Computed values

Calculations on HfSi2N4 [Cc] (ε = -3.6% along [100], all other strain components zero) with PBE yield an avg. NN distance rNN of 1.753 angstrom, a minimum first-shell coordination distance d_min of Si of 1.660 angstrom and a maximum distance from Si to its first-shell neighbors of 1.908 angstrom.